Ga3FeCa4O10 (P21/c, monoclinic) | r²SCAN+U | average Bader volume per Ca atom: 11.6 Å^3 | average Bader volume per Fe atom: 7.4 Å^3 | average Bader volume per Ga atom: 8.4 Å^3 | average Bader volume per O atom: 14.1 Å^3
Zr2MnTl2S6 (C2/m, monoclinic) | r²SCAN+rVV10 | average Tl Bader charge: 0.66 e | average Mn Bader charge: 1.29 e | average Zr Bader charge: 2.19 e | average S Bader charge: -1.17 e
Ba2Ge2Se5 (Pnma) | r²SCAN+rVV10 | electron effective mass m*: 0.67 m_e
CuAgSr2S2F2 (P-4m2, tetragonal) | r²SCAN | electron effective mass m*: 0.40 m_e
RhRuTiSb (I-4m2, tetragonal) | r²SCAN | Vzz at the Ti nucleus: -2.25 ×10²¹ V/m² | asymmetry parameter of the electric field gradient at Ti: 0.00 | magnitude of the Ti quadrupole coupling constant: 13.4 MHz | highest nuclear quadrupole resonance frequency of titanium: 2.87 MHz | Vzz at the Ru nucleus: -2.22 ×10²¹ V/m² | asymmetry parameter of the electric field gradient at Ru: 0.00
PuLaBr5 (P21/m, monoclinic) | r²SCAN+rVV10 | Pu-projected spin moment magnitude from a calculation with spin-orbit coupling: 5.08 μ_B | total spin mag. moment incl. SO coupling: 5.86 μB per formula unit
Gd2CI2 (P-3m1, trigonal) | r²SCAN+rVV10 | E_form: -1.13 eV/atom
SnY8As3Te4 (R-3m, rhombohedral) | r²SCAN+rVV10 | ε2 at 0.5 eV excluding the intraband (Drude) term: 3.6 | ε2 at 0.75 eV excluding the intraband (Drude) term: 1.7 | ε2 at 1 eV excluding the intraband (Drude) term: 2.7 | ε2 at 1.25 eV excluding the intraband (Drude) term: 3.4 | ε2 at 1.5 eV excluding the intraband (Drude) term: 6.0 | ε2 at 2 eV excluding the intraband (Drude) term: 6.6
Co4YSi2 (P42/mnm, tetragonal) | r²SCAN | intraband plasma frequency: 3.13 eV | Fermi velocity vF (rms): 2.73 ×10⁵ m/s | ρλ: 16.0 ×10⁻¹⁶ Ω m² | smallest intraband plasma frequency: 2.91 eV | largest principal value of ωp: 3.52 eV | ρ × λ (best axis): 13.3 ×10⁻¹⁶ Ω m²
ScBiLi4O6 (C2, monoclinic) | HSE06 | calculated smallest direct gap: 3.81 eV | calculated fundamental gap including spin–orbit effects: 3.67 eV | calculated Eg^dir (with SOC): 3.84 eV
AuCo3Sc4 (P4/mmm, tetragonal) | r²SCAN | closest Sc–Co contact distance: 2.74 Å | closest Sc–Au contact distance: 2.84 Å
MnSeO4 (Pnma, orthorhombic) | HSE06 | calculated smallest direct gap: 3.78 eV
MoKTeO6 (P-31c, trigonal) | r²SCAN | θCW: -194 K
NpDyBa2O6 (C2/m, monoclinic) | r²SCAN | mh* (11° from c): 4.5 m_e | hole mass 11° off the bc-plane normal: 23 m_e | effective mass of holes in the b direction: 40 m_e
Cu10Sn3 (P63/m) | r²SCAN | reflectance at 450 nm: 58 % | reflectance at 550 nm: 62 % | reflectance at 633 nm: 71 % | reflectance at 650 nm: 71 %
C14H8Cl2N4 (P21/c, monoclinic) | r²SCAN+rVV10 | formation energy relative to the convex hull: 416 meV/atom | crystal binding energy relative to isolated atoms: 5.19 eV/atom | density: 1.66 g/cm3